Simulation summary

Within r²SCAN with HSE06 band edges, a fluorine substitutional on selenium (F_Se) in tetragonal Ga2SiSe (space group I-42d, tetragonal) (under the most favorable growth conditions for the defect) is found to have a defect formation energy of the +1 charge state for E_F at the valence band edge of 1.24 eV, a defect formation energy of the 0 charge state for E_F at the valence band edge of 2.38 eV and a defect formation energy of the -1 charge state for E_F at the valence band edge of 3.19 eV.
Within HSE06, monoclinic C8H4O4Sn(2 0 -1) (space group C2, monoclinic) (H (out of HC) termination above HO (out of HCO), C, C (out of HCO), C (out of HC) and C, from the bulk band edges) is found to have an ionization energy of 6.68 eV.
The (0001) surface of CaMg2Bi2 (space group P-3m1) (ending in half a plane of Ca over Bi, from the bulk band edges) was studied in HSE06, where its ionization energy equals 2.47 eV.
Within HSE06, Be on Al's site next to a vacancy of N in wurtzite AlN (space group P63mc) is found to have an E_bind for p-type limit, E_F = E_v (positive means attraction) of 2.03 eV, an E_bind for E_F = E_v + E_g/2 (positive means attraction) of 1.46 eV, an E_bind for n-type limit, E_F = E_c (positive means attraction) of -0.43 eV and an E_bind for neutral defects (positive means attraction) of 4.69 eV.
Within r²SCAN with HSE06 band edges, a selenium-on-mercury antisite defect (Se_Hg) in cubic Rh2HgSe4 (space group Fd-3m, cubic) (under the most favorable growth conditions for the defect) (remark: further charges may be stable) is found to have a defect formation energy of the +2 charge state for E_F at the valence band edge of 1.16 eV and a defect formation energy of the 0 charge state for E_F at the valence band edge of 1.38 eV.
The (0001) surface of CaBiRuO6 (space group P-31c) (ending in half a plane of Ca over 3 O, from the bulk band edges) was studied in r2SCAN, where its ionization energy equals 7.19 eV.
Within r²SCAN with HSE06 band edges, a manganese substitutional on strontium (Mn_Sr) in δ′-SrSiO3 (Wyck. 4e, frac. coords [0.26, 0.59, 0.34]) (remark: further charges may be stable) is found to have a no. of unpaired e⁻ (charge +2) of 3, a no. of unpaired e⁻ (charge +1) of 4, a no. of unpaired e⁻ (charge 0) of 5 and a no. of unpaired e⁻ (charge -2) of 5.
Zr on Y's site in YCuOSe (space group P4/nmm) was studied in r²SCAN with HSE06 band edges, where its no. of unpaired e⁻ (charge +1) equals 0.00, its no. of unpaired e⁻ (charge 0) equals 1 and its no. of unpaired e⁻ (charge -1) equals 0.00.
Within r2SCAN, Al on Hf's site next to Ti on Hf's site in monoclinic HfO2 (space group P21/c) (remark: the host may rearrange around Al_Hf–Ti_Hf(+1)) is found to have a (+1/0) defect level above the top of the valence band of -0.06 eV.
The (10-11) surface of Ag2PtF6 (space group R-3) (ending in F over Ag, from the bulk band edges) was studied in HSE06, where its E_vac − E_CBM equals 3.87 eV.
Within r2SCAN, the complex formed by a fluorine substitutional on sulfur and a selenium substitutional on sulfur (F_S–Se_S) in molybdenite (MoS2) (space group P6_3/mmc, hexagonal) (remark: F_S–Se_S(0) has its parts in two layers) is found to have an E_bind for F_S^0 + Se_S^0 -> (F_S-Se_S)^0 (positive means attraction) of 0.01 eV.
tetragonal Al7AuSr2(0 0 1) (space group P4mm, tetragonal) (a half layer of Sr termination above Al) was studied in r2SCAN, where its mean E_surf equals 1.14 J m-2 and its average of the principal surface stresses (mean of both faces, tension positive) equals 0.7 N/m.